{"formula": "SrCaMgPSb", "sg": "Cmc2_1", "case": "neutral vacancy on the Mg sublattice (V_Mg), 30-atom cell", "xc": "r²SCAN", "mean outward shift of the defect site's first shell of neighbours [Å]": 0.122, "largest shift of a host atom [Å]": 0.317}
{"formula": "NbMo3SSe7", "sg": "P3m1", "xc": "HSE", "density of states within about 0.4 eV of the Fermi level [states/eV per atom]": 0.167}